Simulation summary

Within r²SCAN+rVV10, C12N (space group R-3) is found to have a total magnetic moment per atom of 0.00 μ_B/atom. Within r2SCAN, Ba4CoFeN4 (space group Pnma) is found to have an enthalpy of formation of -0.60 eV per atom. Within r2SCAN, the (10-14) surface of Nb15Al3Sn2 (space group R-3) is found to have a surface energy of 2.01 J/m2. N3SbZn2 (space group Imm2) was studied in r2SCAN, where its elastic shear modulus equals 69 GPa and its Young's modulus of elasticity equals 180 GPa. Within r2SCAN, B9BeH3O16 (space group P1) is found to have an enthalpy of formation of -2.30 eV per atom. Within r²SCAN+DMFT at 600 K, paramagnetic, CrInO4 (space group Cmcm) (double counting: following, bands: r2scan, kelvin: 600) is found to have a DMFT band gap in the paramagnetic phase of 0.0 eV, a DMFT long-time local moment along one axis in the paramagnetic state, maximum over sites of 0.93 μ_B and a largest single-axis instantaneous local moment from dynamical mean-field theory of 1.76 μ_B. CoInF7 (space group C2/c) was studied in r²SCAN+U+rVV10, where its V/N equals 13.3 Å3/atom. Within r2SCAN, Zr8Cr7Si15 (space group C2) is found to have an enthalpy of formation of -0.57 eV per atom. The (001) surface of Sb5B22N22H2Br7F2 (space group P1) was studied in r²SCAN+rVV10, where its surface energy equals 0.13 J/m2. Nb2Rh2B3 (space group Cmc21) was studied in r2SCAN, where its total magnetic moment per atom equals 0.00 μ_B/atom. Within r2SCAN, LaO3Y (space group Cm) is found to have a V/N of 15.4 Å3/atom. FePdSi (space group Pnma) was studied in r2SCAN, where its mass per unit volume equals 8.09 g cm⁻³, its formation energy ΔEcp relative to the most competing phases equals 113 meV atom⁻¹, its atomization energy per atom equals 4.82 eV per atom and its N(EF) equals 0.19 per eV per atom. MnNi2Bi (space group P21/m) was studied in r²SCAN+rVV10, where its enthalpy of formation equals -0.10 eV per atom. Within r²SCANh, Ag4O5Te (space group I4/m) is found to have a total magnetic moment per atom of 0.00 μ_B/atom. CuFeMnO4 (space group P4_122) (double counting: following, kelvin: 600) was studied in r²SCAN+DMFT at 600 K, paramagnetic, where its DMFT-calculated electronic gap of the paramagnet equals 2.7 eV, its DMFT long-time local moment along one axis in the paramagnetic state, maximum over sites equals 4.68 μ_B and its largest single-axis instantaneous local moment from dynamical mean-field theory equals 4.71 μ_B. Within r2SCAN, the (210) surface of LiBr (space group F-43m) is found to have a surface energy of 0.30 J/m2. Within r2SCAN, CuOSr (space group P4/nmm) is found to have an enthalpy of formation of -1.66 eV per atom. Within r²SCAN+U, Fe9Mn3O16 (space group P2_1/m) is found to have a calculated band gap of 0.52 eV. Fe2LiRh4Sn3Ti2 (space group I4/mmm) was studied in r2SCAN, where its V/N equals 14.8 Å3/atom. BiB4N4 (space group R-3m) was studied in vdW-DF3-opt2, where its mass per unit volume equals 4.07 g cm⁻³ and its N(EF) equals 0.053 per eV per atom. Within r2SCAN, Ca2GeP4Pt (space group P1) is found to have a calculated band gap of 0.00 eV. ordered Ba0.4Sr0.6O (space group P-1) was studied in r2SCAN, where its V/N equals 18.8 Å3/atom. Within r²SCAN+rVV10, As2FeHf (space group P4/nmm) is found to have a mass per unit volume of 9.73 g cm⁻³, an atomization energy per atom of 5.03 eV per atom and a N(EF) of 0.421 per eV per atom. Al12O33W5 (space group C2/m) was studied in r2SCAN, where its V/N equals 9.8 Å3/atom.